Crystal & Space group & System & Functional & Remark & Result \\
\hline
reaction H₂O* + O* → 2 OH* on Rh(111) precovered with 11.9 O per nm² & - & periodic surface cell of 1.01 square nanometres & r²SCAN+rVV10//rev-vdW-DF2 & the same calculation in rev-vdW-DF2 missed its lab check on clean surfaces' barriers; the layer rearranges into a higher form than its reference, and a lower one may exist; the slab's lower magnetic state isn't used; the top lies below the separated reactants or products & barrier height from the separately adsorbed reactants 0.77 eV; transition-state energy relative to the separately adsorbed products -0.09 eV; TS energy shift, covered minus clean surface, gas-referenced 1.36 eV \\
hydroxylated α-Al₂O₃(11̄02) surface with 4.1 terminal and 4.1 bridging OH groups per nm² & - & surface Al atom (bonded to 6 O; 1.6 Å below the adsorbate-free surface's top heavy atom) beside reacted H2S (split into SH (on Al) and H (on O)), adsorbate coverage of 0.82 per nm² & HSE06 ΔSCF on r²SCAN+rVV10 geometries & its lab check passed, but had no case like this; other products may be lower & Al 2p3/2 CLS relative to the substrate component 0.29 eV \\
rutile SnO2 & P42/mnm & Cr on Sn's site, neutral, 2 unpaired electrons, 1e20 defects/cm³, averaged over directions & PBEsol (partly with r²SCAN force constants) + T-matrix and Boltzmann transport & the same calculation in r2SCAN missed its lab check; leaves out scattering by the defect's spin or reorientation; sensitive to a small gap between the defect's levels & phononic thermal conductivity kph at 200 K 48.9 W m-1 K-1; phononic thermal conductivity kph at 400 K 23.6 W m-1 K-1; phononic thermal conductivity kph at 600 K 15.5 W m-1 K-1 \\
the gas-phase dissociative electron attachment e⁻ + AsH2(hmds) → AsH(hmds)⁻ + H & - & hmds: bis(trimethylsilyl)amido & r²SCAN-D4//ωB97X-D3(BJ) & not checked against measurements & 0 K thermochemical threshold energy 1.50 eV \\
strontium-doped Hf₀.₅Zr₀.₅O₂, antipolar orthorhombic phase (Pbca), 3.12% of cation sites doped, 1.56% of oxygen sites vacant as compensation & - & lattice-matched to the polar phase's (001) plane under -3% biaxial strain, own minimum-energy orientation, cation disorder from a single Zr₁₆Hf₁₅SrO₆₃ SQS & HSE06 on r²SCAN+rVV10 geometries & not checked against measurements & calculated bandgap (counting any defect levels) 5.6 eV \\
BHOC(CH₃)(CHC(CH₃)(O))* on Pt(111) & - & - & rev-vdW-DF2 & this method missed its lab check & energy of formation from BH₃(g), H₂O(g), CH₄(g) and H₂(g) 1.98 eV \\
bixbyite In2O3 & Ia-3 & Mg on In's site next to interstitial F, charge -1, spin 1/2, on the In site with 6 O at a mean 2.18 Å, about C1 symmetry, nucleus: In with 6 O at 2.12 to 2.25 Å, 3.52 Å from the atom with the most spin & hybrid DFT (HSE06) & a lower, rearranged state exists; the isotropic part lacks core polarization & A_iso(¹¹⁵In) -14.2 MHz; ¹¹⁵In dipolar hyperfine coupling T (A∥ = A_iso + 2T) 0.41 MHz \\
amorphous InGaO_x (In/Ga = 2/1) & - & O atom (bonded to 2 In and 2 Ga; 3.75 Å from the defect) at interstitial H (charge +1; as a hydroxyl; nearest metals In at 2.5 Å, In at 2.7 Å, Ga at 2.7 Å, In at 2.7 Å and In at 2.9 Å) & HSE06 on r²SCAN geometries & such values missed their lab check; a learned potential made the glass & ¹⁷O C_Q 1.52 MHz \\